DFT results

DD-PBE0 on HSE06 geometries run on HfZrO4 in Pc, F on O's site next to W on Hf's site, polar orthorhombic phase, Hf and Zr in alternate (001) planes, charge -1, spin 1, on the O site with 2 Hf and 1 Zr at a mean 2.11 Å, about C1 symmetry, nucleus: W with 5 O at 2.05 to 2.25 Å, 1 F at 2.32 Å and 1 Zr at 2.81 Å, part of the defect and with the most spin (remark: transition-metal guests' couplings missed their lab check; the orbital term is left out, and may be large; the isotropic part lacks core polarization) finished: axial ¹⁸³W hyperfine coupling b (A∥ = a + 2b) = 7.86 MHz
DFT-HSE06 run on wurtzite AlN in P63mc, W on Al's site, charge 0, spin 3/2, about Cs symmetry, nucleus: W with 4 N at 2.00 to 2.18 Å, part of the defect and with the most spin (remark: transition-metal guests' couplings missed their lab check; the ground state is unsure; the orbital term is left out, and may be large; the isotropic part lacks core polarization; in a test radical the isotropic part was over 25% off the all-electron value) finished: axial ¹⁸³W hyperfine coupling b (A∥ = a + 2b) = 18.1 MHz